{"formula": "cubic CoPtPdCu", "sg": "F-43m, No. 216", "xc": "TASK", "density of states within about 0.2 eV of the Fermi level [states/eV per atom]": 1.232, "mean Fermi velocity [10⁵ m/s]": 1.982, "spin polarisation near the Fermi level [%]": -87.19, "largest spin moment on one atom [μB]": 2.307}
{"formula": "rhombohedral ZrVFe3Co", "sg": "R3m, No. 160", "xc": "PET-OMat-S (machine-learned potential)", "formation energy [eV per atom]": -0.2}
{"formula": "orthorhombic ZrSc5AlAs2", "sg": "Amm2, No. 38", "xc": "r²SCAN", "density of states within about 0.2 eV of the Fermi level [states/eV per atom]": 1.047}
{"formula": "hexagonal Nb3AlN2", "sg": "P6_3/mmc, No. 194", "case": "-2% (0001) biaxial strain", "xc": "HISS", "calculated band gap [eV]": 0.0}
{"formula": "orthorhombic CsPbI3", "sg": "Cmcm, No. 63", "case": "in the TlPbI3 lattice", "xc": "AM05", "mean electron effective mass [electron masses]": 0.43}
{"formula": "tetragonal V4Co5Sb5", "sg": "I-4, No. 82", "xc": "GGA-PBEsol", "calculated band gap [eV]": 0.6}
{"formula": "rhombohedral Ta6Pt7", "sg": "R-3m, No. 166", "xc": "EAM (force field)", "volume [Å³ per atom]": 17}
{"formula": "Sr2Mg2ZnAu3Al4", "sg": "Cm", "xc": "r²SCAN", "volume [Å³ per atom]": 22}
{"formula": "Hf2CrNi", "sg": "P4/mmm", "xc": "r²SCAN+rVV10", "density of states within about 0.2 eV of the Fermi level [states/eV per atom]": 0.809, "mean Fermi velocity [10⁵ m/s]": 3.576, "spin polarisation near the Fermi level [%]": -16.33, "largest spin moment on one atom [μB]": 2.152}
{"formula": "trigonal Hg6TeS5", "sg": "P31m, No. 157", "xc": "PBE0", "calculated smallest direct gap [eV]": 0.823}
{"formula": "Sc5Pt4Sn", "sg": "P4/mmm", "case": "+2.4% uniaxial strain along [100]", "xc": "r²SCAN", "calculated band gap [eV]": 0.0}
{"formula": "C2H6Cd", "sg": "P21/c", "case": "on the lattice of C2H6Zn", "xc": "HSE06+D3(BJ)", "calculated smallest direct gap [eV]": 4.679}
{"formula": "rhombohedral Sc5Hf3O8", "sg": "R-3m, No. 166", "xc": "r²SCAN", "density [g/cm³]": 8.121, "mean distance to the nearest neighbour [Å]": 2.202, "lattice constant a [Å]": 6.171, "lattice constant c [Å]": 16.52, "mean distance from the O site to its 6 nearest neighbours [Å]": 2.255}
{"formula": "Pt7Ge4", "sg": "Imm2", "xc": "MACE-MPA-0 (machine-learned potential)", "remark": "without LO-TO splitting", "highest zone-center phonon frequency [cm⁻¹]": 225}
{"formula": "orthorhombic VPdAu", "sg": "Pmmm, No. 47", "case": "+2% axial strain in the [001] direction", "xc": "DFT-LDA", "density of states within about 0.2 eV of the Fermi level [states/eV per atom]": 0.813}
{"formula": "MnCoPd2Pt8", "sg": "I4mm", "xc": "r²SCAN", "remark": "doubtful", "spin polarisation near the Fermi level [%]": 7.47}
{"formula": "orthorhombic Mn2N", "sg": "Pnnm, No. 58", "case": "under biaxial strain of +2% in the (001) plane, other dimensions fixed", "xc": "WC", "net magnetic moment [μB per atom]": 1.5}
{"formula": "tetragonal HfCr4In3", "sg": "P4/mmm, No. 123", "xc": "AM05", "net magnetic moment [μB per atom]": 1.3}
{"formula": "trigonal HfWSi2C4", "sg": "P3m1, No. 156", "case": "P3m1 configuration, 10% heteroatomic pairs", "xc": "GGA-PBEsol", "formation energy [eV per atom]": 0.1}
{"formula": "orthorhombic GeSb2S2Te2", "sg": "Imm2, No. 44", "xc": "r²SCAN", "volume [Å³ per atom]": 29}
{"formula": "trigonal Al3Se2S", "sg": "P3m1, No. 156", "xc": "DFT-LDA", "hole mass (harmonic mean over directions) [m_e]": 0.432}
{"formula": "Y3Zn2Ga", "sg": "P-3m1", "case": "+2.4% biaxial strain in the (0001) plane", "xc": "r²SCAN+SOC", "volume [Å³ per atom]": 24}
{"formula": "trigonal Nb2Sn3S3Se7", "sg": "P3m1, No. 156", "xc": "MS-B86bl", "density of states within about 0.4 eV of the Fermi level [states/eV per atom]": 0.304}
{"formula": "rhombohedral NbCo3", "sg": "R-3m, No. 166", "xc": "GGA-PBEsol", "volume [Å³ per atom]": 12}
{"formula": "rhombohedral Sc4Ag2CuAl", "sg": "R-3m, No. 166", "xc": "HSE", "calculated band gap [eV]": 0.0}
{"formula": "tetragonal Sn2GeSiN4", "sg": "I-42m, No. 121", "xc": "GGA-PBEsol", "calculated band gap [eV]": 0.0}
{"formula": "rhombohedral Ga7P2N2Sb3", "sg": "R3m, No. 160", "xc": "PET-OMat-S (machine-learned potential)", "lowest optical phonon at the zone centre (negative if imaginary) [cm⁻¹]": 26.41}
{"formula": "orthorhombic BeSe2", "sg": "Pnnm, No. 58", "case": "pressure: 2 GPa", "xc": "optB86b-vdW", "volume [Å³ per atom]": 17}
{"formula": "monoclinic VMoFe2As4", "sg": "Pm, No. 6", "xc": "GGA-PBEsol", "volume [Å³ per atom]": 14}
{"formula": "orthorhombic Ta3Mo5", "sg": "Imm2, No. 44", "case": "under biaxial strain of +2% in the (100) plane, other dimensions fixed", "xc": "PET-OMat-S (machine-learned potential)", "energy relative to the unstrained cell [meV/atom]": 21.05, "mean in-plane stress, positive in tension [GPa]": 9.711}
{"formula": "tetragonal KMnF3", "sg": "I4/mcm, No. 140", "xc": "PBEsol+DMFT", "remark": "not the ground state", "largest lasting moment of a d shell in the paramagnet [μB]": 4.911, "largest instantaneous moment of a d shell [μB]": 4.920}
{"formula": "orthorhombic Y2ScGaN4", "sg": "Pmm2, No. 25", "xc": "HSE", "calculated band gap [eV]": 1.6}